Computed values

compound  system  method  remark  energy relative to the bulk β (C2/m) phase and free H2O at 0 K [meV per cation]
a free-standing (-201) film of 6 cation layers cut from β (C2/m) Ga2O3  indexed on a 12.2 × 3.0 × 5.8 Å cell, 2×1 cell, with 1 H2O taken up on each face per 45 Å² cell  one-shot HSE06 on r²SCAN+rVV10 orbitals and geometries  not checked against measurements  98.8